When a Ga antisite on the S site in monoclinic gallium sesquisulfide (site 4a at 0.2 0.09 0.63, in the growth that favours it most) is calculated with r2SCAN with HSE06 band edges (remark: further charges may be stable), the formation energy at the VBM for charge state +3 is -0.54 eV, the formation energy at the VBM for charge state +2 is 0.23 eV, the formation energy at the VBM for charge state +1 is 0.49 eV, the formation energy at the VBM for charge state 0 is 2.14 eV, the formation energy at the VBM for charge state -1 is 4.16 eV and the formation energy at the VBM for charge state -2 is 7.38 eV.
We ran r2SCAN with HSE06 band edges on Ga-site Mg in defect chalcopyrite zinc thiogallate (site 2b at 0 0 0.5, in the growth that favours it most) (remark: further charges may be stable) and found that its formation energy at the VBM for charge state +1 is 1.72 eV, its formation energy at the VBM for charge state 0 is 1.51 eV and its formation energy at the VBM for charge state -1 is 2.21 eV.
When interstitial H in chalcopyrite CuInSe2 in I-42d (in the growth that favours it most) is calculated with r2SCAN with HSE06 band edges, the formation energy at the VBM for charge state +1 is 1.09 eV, the formation energy at the VBM for charge state 0 is 1.84 eV and the formation energy at the VBM for charge state -1 is 2.81 eV.
We ran r2SCAN with HSE06 band edges on Ga-site Si in Sr6Y2Ga4O15 in C2 (site 4c at 0.01 0.51 0.23, in the growth that favours it most) (remark: further charges may be stable) and found that its formation energy at the VBM for charge state +1 is -3.17 eV.
We ran r2SCAN+rVV10 with HSE06 band edges on Na on Rb's site in rock-salt RbH in Fm-3m (in equilibrium with the phases into which the crystal would decompose) (remark: further charges may be stable) and found that its formation energy at the VBM for charge state +2 is -2.27 eV and its formation energy at the VBM for charge state 0 is 0.41 eV.
When La-site Mg in alpha-lanthanum metaborate (in the growth that favours it most) is calculated with r2SCAN with HSE06 band edges (remark: further charges may be stable), the formation energy at the VBM for charge state +1 is 3.98 eV, the formation energy at the VBM for charge state 0 is 3.05 eV and the formation energy at the VBM for charge state -1 is 4.74 eV.
We ran r2SCAN with HSE06 band edges on As on Ga's site in CuPt-ordered Ga2AsP in R3m (site 3a at 0 0 0, in the growth that favours it most) and found that its formation energy at the VBM for charge state +2 is 0.34 eV, its formation energy at the VBM for charge state +1 is 0.94 eV, its formation energy at the VBM for charge state 0 is 1.91 eV, its formation energy at the VBM for charge state -1 is 3.73 eV, its formation energy at the VBM for charge state -2 is 5.68 eV and its formation energy at the VBM for charge state -3 is 7.98 eV.
When Ag vacancy in BaAg2SnSe4 in I222 (in the growth that favours it most) is calculated with r2SCAN+rVV10 with HSE06 band edges, the formation energy at the VBM for charge state 0 is -0.03 eV and the formation energy at the VBM for charge state -1 is 0.00 eV.
We ran r2SCAN+rVV10 with HSE06 band edges on Ge-site Tb in Ge3SeS2 in P21/m (site 2e at 0.12 0.25 0.15, in the growth that favours it most) and found that its formation energy at the VBM for charge state +1 is 0.69 eV and its formation energy at the VBM for charge state -1 is 2.21 eV.
We ran r2SCAN+rVV10 with HSE06 band edges on K-site Pm in antifluorite potassium telluride (in the growth that favours it most) (remark: further charges may be stable) and found that its formation energy at the VBM for charge state +2 is -3.10 eV.
When a H interstitial in Bi2P4O13 in C2/c (in the growth that favours it most) is calculated with r2SCAN with HSE06 band edges, the formation energy at the VBM for charge state +1 is -2.05 eV, the formation energy at the VBM for charge state 0 is 2.45 eV and the formation energy at the VBM for charge state -1 is 5.96 eV.
We ran r2SCAN+rVV10 with HSE06 band edges on the In self-interstitial in ScInSe2 in R3m (in the growth that favours it most) and found that its formation energy at the VBM for charge state +1 is 0.78 eV, its formation energy at the VBM for charge state 0 is 0.37 eV and its formation energy at the VBM for charge state -1 is 0.38 eV.